crystal  symmetry  case  theory  result
vanadium nickel silicide (V<sub>6</sub>NiSi)  Pm-3  1 + 1 superlattice  DFT (PBEsol)  formation energy -0.31 eV per atom
Hg<sub>2</sub>PbGeO<sub>6</sub>  R-3  1 + 1 superlattice  DFT (PBE)  formation energy -0.71 eV per atom
ScAlB2N4  P3m1  2 + 2 superlattice  DFT (PBEsol)  electron effective mass 1.29 electron masses
cobalt nickel silicide (CoNiSi<sub>4</sub>)  P4/nmm  2 + 2 superlattice  r2SCAN meta-GGA  volume 12.7 Å³ per atom
bismuth telluride (Bi<sub>2</sub>Te<sub>3</sub>)  -  sheet  DFT-LDA  calculated smallest direct gap 1.182 eV
Ti<sub>2</sub>FeNiSn<sub>2</sub> intermetallic  P-4m2  1 + 1 superlattice  PET-OMat-S (machine-learned potential)  volume 17.8 Å³ per atom
TaNbAsP  Pm  2 + 2 superlattice  DFT (PBE)  mean distance from Nb to its 6 nearest neighbours 2.588 Å; mean distance from Ta to its 6 nearest neighbours 2.588 Å
MgZnSe2  Pmc21  1 + 1 superlattice  r2SCAN meta-GGA  electron effective mass 0.18 electron masses